Simulation summary

Q: What does r²SCAN give for SnAg<sub>3</sub>Mg<sub>4</sub> (R-3m)?
A: The Fermi-level density of states is 0.29 per eV per atom.

Task: estimate the r²SCAN result for Ca3Y2ScSe6 (C2/m).
Answer: Fermi-level density of states 0.41 per eV per atom

Task: estimate the r²SCAN result for RhInGa (P-62m).
Answer: Fermi-level density of states 0.29 per eV per atom

Q: What does r²SCAN give for AlGa<sub>3</sub>Mg<sub>3</sub> (C2/m)?
A: The Fermi-level density of states is 0.27 per eV per atom.

Task: estimate the r²SCAN result for AgGd<sub>2</sub>Si<sub>3</sub> (Imm2).
Answer: Fermi-level density of states 0.38 per eV per atom

Task: estimate the r²SCAN result for Nb<sub>5</sub>As<sub>3</sub> (Pnma).
Answer: Fermi-level density of states 0.52 per eV per atom

Task: estimate the r²SCAN result for Cr6CN3 (R3).
Answer: Fermi-level density of states 0.42 per eV per atom

Task: estimate the r2SCAN+rVV10 result for Y3SbS (Pnma).
Answer: Fermi-level density of states 0.41 per eV per atom

Q: What does r2SCAN+rVV10 give for Au2InGaSe4 (I-4)?
A: The Fermi-level density of states is 0.007 per eV per atom.

Task: estimate the r2SCAN+rVV10 result for AlPtSe<sub>4</sub> (P2/m).
Answer: Fermi-level density of states 0.17 per eV per atom

Q: What does r2SCAN+rVV10 give for IrPtTe<sub>3</sub> (R-3m)?
A: The Fermi-level density of states is 0.53 per eV per atom.

Task: estimate the r²SCAN result for AlGa<sub>8</sub>Pt<sub>6</sub> (R-3).
Answer: Fermi-level density of states 0.21 per eV per atom

Q: What does r²SCAN give for Y4CuAl3 (P4/mmm)?
A: The Fermi-level density of states is 0.58 per eV per atom.

Task: estimate the r²SCAN result for RhNiLaSi<sub>2</sub> (P4/nmm).
Answer: Fermi-level density of states 0.35 per eV per atom

Q: What does r²SCAN give for Y2Ni3Ga4Al (P-4m2)?
A: The Fermi-level density of states is 0.53 per eV per atom.

Task: estimate the r²SCAN result for CuPt<sub>3</sub>Ca<sub>3</sub>As<sub>4</sub> (Pmmm).
Answer: Fermi-level density of states 0.23 per eV per atom